DFT results

HfSnO$_{4}$ (Cmmm), +1% biaxial strain in the (001) plane, other dimensions held / GW (G0W0 from PBE) / theoretical smallest direct gap 3.743 eV
wurtzite GaN (P63mc), at 16 GPa / DFT-PBEsol / lowest optical phonon at the zone centre (negative if imaginary) 129.7 cm⁻¹ / mean electronic relative permittivity 5.486 / long-wavelength refractive index (mean over directions) 2.342 / birefringence (extraordinary less ordinary index) 0.036 [experiment: GaN (P63mc) at ambient pressure: refractive index 2.33; GaN (hexagonal, P63mc) at ambient pressure: electronic permittivity 5.35 (298 K)]
Cd$_{2}$Sn$_{2}$S$_{3}$Te (Pmmm), at 3 GPa / DFT-PBE / volume 23.6 Å³ per atom
Mg$_{2}$Cd (Cmcm), +0.8% uniaxial strain along [010] / MACE-MPA-0 (machine-learned potential) / energy relative to the unstrained cell 0.187 meV/atom / uniaxial stress, positive in tension 0.339 GPa